cubic Co1 Mg1(111) surface (space group Fd-3m) | DFT (r2SCAN) (remark: on (111), with the saddle 0.40 eV below the gas) | activation barrier E_a for dissociative adsorption of H2O(g) calculated with the r2SCAN functional: 0.00 eV
tetragonal Si3 W5(101) surface (space group I4/mcm) | DFT (r2SCAN) (remark: on (101), with the saddle 0.45 eV below the gas) | activation barrier E_a for dissociative adsorption of H2O(g) calculated with the r2SCAN functional: 0.00 eV
hexagonal Hf1 Nb1 Ni6(0001) surface (space group P-6m2) | DFT (r2SCAN) (remark: on the HfNi3 side of (0001), with the saddle 0.62 eV below the gas) | activation barrier E_a for dissociative adsorption of H2O(g) calculated with the r2SCAN functional: 0.00 eV
body-centered cubic Ta(211) surface | DFT (r2SCAN) (remark: on (211), with the saddle 0.75 eV below the gas) | activation barrier E_a for dissociative adsorption of H2O(g) calculated with the r2SCAN functional: 0.00 eV
hexagonal Sb1 Sn1 Ti4(11-20) surface (space group P-6m2) | DFT (r2SCAN) (remark: on (11−20), with the saddle 0.51 eV below the gas) | activation barrier E_a for dissociative adsorption of H2O(g) calculated with the r2SCAN functional: 0.00 eV
orthorhombic N1 Sn1 Zr3(130) surface (space group Cmcm) | DFT (r2SCAN) (remark: on (130), with the saddle 0.69 eV below the gas) | activation barrier E_a for dissociative adsorption of H2O(g) calculated with the r2SCAN functional: 0.00 eV
tetragonal Ga1 Pt1 Zr4(211) surface (space group P4/mcc) | the study of a molecule's splitting in DFT (r2SCAN, on a path from the gas that only a learned potential relaxed) (remark: on (211)) | activation barrier E_a for dissociative adsorption of H2O(g) calculated with the r2SCAN functional: 0.00 eV
YCu4Ge2 (space group P42/mnm), (211) surface | DFT (r2SCAN) (remark: on (211), with the saddle 0.37 eV below the gas) | activation barrier E_a for dissociative adsorption of H2O(g) calculated with the r2SCAN functional: 0.00 eV